Calculated properties

PBEsol+DMFT run on FeLuNSe [P4/mmm] (remark: not the ground state) finished: largest lasting magnetic moment of any d shell in the paramagnetic regime = 3.708 μ_B, largest instantaneous d-shell magnetic moment = 3.752 μ_B